crystal  symmetry  case  theory  remark  result
tetragonal Nb₅Ru  #123  -  r2SCAN+D3(BJ)  -  density of states within about 0.2 eV of the Fermi energy 0.713 states/eV per atom
half-Heusler BiHoPd  -  -  MGGAC  -  density of states within about 0.2 eV of the Fermi energy 2.508 states/eV per atom; average Fermi velocity 0.856 10⁵ m/s; spin polarisation of the electronic states near the Fermi level -88.36 %; maximum local spin moment 3.550 μB
hexagonal Co₆HfSi₆  #191  (101̄1)-oriented surface, 11.0 Å film  v2-sregTM  -  density of states within about 0.2 eV of the Fermi energy 0.557 states/eV per atom
orthorhombic Fe₂GeO₅  #63  (010)-oriented surface, 9.8 Å film  PBEsol  -  density of states within about 0.2 eV of the Fermi energy 0.520 states/eV per atom; spin polarisation of the electronic states near the Fermi level -34.10 %; maximum local spin moment 3.425 μB
Rh4Ni  Immm  (001) surface, 6.6 Å film  WC  -  density of states within about 0.2 eV of the Fermi energy 1.991 states/eV per atom; spin polarisation of the electronic states near the Fermi level -0.87 %; maximum local spin moment 0.492 μB
Pt₂Si₃Ta  -  film, in (010) orientation,, about 9 Å thick (on the ordered crystal's own axes), with Hf for the outermost Ta  mBEEF  -  density of states within about 0.2 eV of the Fermi energy 0.527 states/eV per atom
tetragonal FePd₈  #139  -  BEEF-vdW  -  density of states within about 0.2 eV of the Fermi energy 0.985 states/eV per atom; spin polarisation of the electronic states near the Fermi level -33.94 %; maximum local spin moment 3.310 μB
AgCa₂  -  film, in (101̄0) orientation,, about 7 Å thick, with Mg for the outermost Ca  HSEsol  -  density of states within about 0.2 eV of the Fermi energy 0.602 states/eV per atom
V  -  (0001) film, about 11 Å thick, with Ti for the outermost V  PBEsol  -  density of states within about 0.2 eV of the Fermi energy 1.646 states/eV per atom
MgHf2Ir3  P4/mmm  (110) surface, 6.7 Å film  MGGAC  doubtful  density of states within about 0.2 eV of the Fermi energy 0.528 states/eV per atom
tetragonal CrV₅W₂  #139  -  PBEsol  -  density of states within about 0.2 eV of the Fermi energy 1.098 states/eV per atom
tetragonal Ag₃Cu  #123  -  MS1  -  density of states within about 0.2 eV of the Fermi energy 0.275 states/eV per atom; average Fermi velocity 10.23 10⁵ m/s
Ru4Rh3Ni  P-6m2  (11-20) surface, 4.0 Å film  HSE06  -  density of states within about 0.2 eV of the Fermi energy 0.464 states/eV per atom; spin polarisation of the electronic states near the Fermi level 16.61 %; maximum local spin moment 1.262 μB
tetragonal N₄Nb₂TaTi  #99  (110)-oriented surface, 10.8 Å film  HSE06  -  density of states within about 0.2 eV of the Fermi energy 0.273 states/eV per atom
hexagonal NV₂Zn  #194  (101̄0)-oriented surface, 9.9 Å film  r²SCAN  -  density of states within about 0.2 eV of the Fermi energy 0.564 states/eV per atom
cubic SrTl₃  #221  (111)-oriented surface, 16.9 Å film  PBEsol  doubtful: the cells may differ in a second way, such as a distortion that only some of them made, so their differences needn't come from the stated change  density of states within about 0.2 eV of the Fermi energy 0.643 states/eV per atom
orthorhombic SiTaW  #46  (010)-oriented surface, 12.0 Å film  vdW-DF-cx  -  density of states within about 0.2 eV of the Fermi energy 0.723 states/eV per atom
α-Ti  #194  -  WC  -  density of states within about 0.2 eV of the Fermi energy 1.166 states/eV per atom; average Fermi velocity 2.645 10⁵ m/s
Co4Pd  R-3m  (11-20) surface, 5.1 Å film  r²SCAN  -  density of states within about 0.2 eV of the Fermi energy 0.806 states/eV per atom; maximum local spin moment 2.131 μB
orthorhombic GeInLa₃  #69  (110)-oriented surface, 8.7 Å film  PBEsol  -  density of states within about 0.2 eV of the Fermi energy 1.094 states/eV per atom
hexagonal AsMn₂Sb  #187  -  HISS  -  density of states within about 0.2 eV of the Fermi energy 0.203 states/eV per atom; spin polarisation of the electronic states near the Fermi level 83.98 %; maximum local spin moment 4.338 μB
tetragonal Ga₂In₃Te₅  #139  (110)-oriented surface, 12.1 Å film  v2-sregTM  -  density of states within about 0.2 eV of the Fermi energy 0.391 states/eV per atom
rhombohedral La₂Zn₂Zr₃  #160  -  HSE12s  -  density of states within about 0.2 eV of the Fermi energy 0.645 states/eV per atom
tetragonal Mo₅Nb₂Ta  #139  (100)-oriented surface, 9.0 Å film  HSE12s  -  density of states within about 0.2 eV of the Fermi energy 0.638 states/eV per atom
orthorhombic NbW  #65  -  LDA+SOC  -  density of states within about 0.2 eV of the Fermi energy 0.608 states/eV per atom; average Fermi velocity 7.539 10⁵ m/s
hexagonal Ag₃Sn  #194  (0001)-oriented surface, 7.1 Å film  r²SCAN  doubtful: the k-mesh, or the interpolation on it, may be too coarse  density of states within about 0.2 eV of the Fermi energy 0.353 states/eV per atom
rhombohedral MoV₆  #148  (112̄0)-oriented surface, 16.7 Å film  PBEsol  -  density of states within about 0.2 eV of the Fermi energy 1.458 states/eV per atom
Ga₂NY₄  -  film, in (001) orientation,, about 15 Å thick (on the ordered crystal's own axes)  WC  -  density of states within about 0.2 eV of the Fermi energy 0.507 states/eV per atom
trigonal IrPdRh  #164  (101̄0)-oriented surface, 7.0 Å film  PBEsol  -  density of states within about 0.2 eV of the Fermi energy 1.496 states/eV per atom
tetragonal Cu₂MoNi  #99  (110)-oriented surface, 9.1 Å film  r2SCAN+rVV10  -  density of states within about 0.2 eV of the Fermi energy 0.759 states/eV per atom
tetragonal Mn₂NbZr  #123  -  optPBE-vdW  -  density of states within about 0.2 eV of the Fermi energy 0.832 states/eV per atom; average Fermi velocity 3.744 10⁵ m/s; spin polarisation of the electronic states near the Fermi level -18.52 %; maximum local spin moment 0.216 μB
tetragonal Ba₂CoN₂  #139  -  PBEsol+SOC  -  density of states within about 0.2 eV of the Fermi energy 0.614 states/eV per atom; maximum local spin moment 0.790 μB; maximum absolute local orbital moment 0.007 μB